DFT results

(CH3)2NNH2* → N(CH3)2* + NH2* on Ru(0001) precovered with 5.9 Cl atoms/nm², 1.02 nm² of surface per periodic cell / harmonic transition-state theory on RPBE//rev-vdW-DF2 (remark: may be too fast, as any rise to the separated fragments isn't counted) / log10(k1/s⁻¹), forward step, T = 200 °C 1.4 / log10(k1/s⁻¹), forward step, T = 300 °C 3.3 / log10(k1/s⁻¹), forward step, T = 400 °C 4.6
reaction Ir(C2H4)2(Cp)* → Ir(C2H4)(Cp)* + C2H4* on Ir(211) precovered with 7.7 O per nm², 1.82 nm² of surface per periodic cell / harmonic transition-state theory on r2SCAN+rVV10//rev-vdW-DF2 (remark: the same calculation in rev-vdW-DF2 missed its lab check on clean surfaces' barriers; may be too fast, as any rise to the separated fragments isn't counted) / log10(k1/s⁻¹), forward step, T = 200 °C 4.3 / log10(k1/s⁻¹), forward step, T = 300 °C 5.9 / log10(k1/s⁻¹), forward step, T = 400 °C 7.1 / log10 of the probability of reaction per impinging gas molecule at 300 °C, provided the layer does not block it 0.0
reaction RhO(EtCp)* → RhO* + (EtCp)* on Rh(100) / harmonic transition-state theory on rev-vdW-DF2 (remark: this method missed its lab check on barriers; a bond is so stretched that an adsorbate may be little more than its pieces; further bonds break past the saddle) / log10(k1/s⁻¹), forward step, T = 200 °C 6.0 / log10(k1/s⁻¹), forward step, T = 300 °C 7.1 / log10(k1/s⁻¹), forward step, T = 400 °C 7.9
decomposition of surface-bound (CH3)2NNH2 to surface-bound CH3N(CH2)NH2 and H on Mo(110) with 4.5 coadsorbed N(CH3)2 per nm², 1.12 nm² of surface per periodic cell / harmonic transition-state theory on rev-vdW-DF2 (remark: this method missed its lab check on clean surfaces' barriers; the layer rearranges into a higher form than its reference, and a lower one may exist; the barrier may be too high, as the path starts above the reactants' lowest state; may be too fast, as any rise to the separated fragments isn't counted) / log10(k1/s⁻¹), forward step, T = 200 °C 4.7 / log10(k1/s⁻¹), forward step, T = 300 °C 6.1 / log10(k1/s⁻¹), forward step, T = 400 °C 7.0
splitting of CH3N(CH3)CHCH2* into N(CH3)2* and CH2CH* on the NiAl(100) surface with aluminum as the outermost layer / harmonic transition-state theory on RPBE//rev-vdW-DF2 / log10(k1/s⁻¹), forward step, T = 200 °C 5.5 / log10(k1/s⁻¹), forward step, T = 300 °C 7.1 / log10(k1/s⁻¹), forward step, T = 400 °C 8.2 / log10 of the reverse reaction rate per site in s⁻¹ at unit coverages and 300 °C 0.3 / log10 of the reaction probability per incident gas molecule at 300 °C -1.8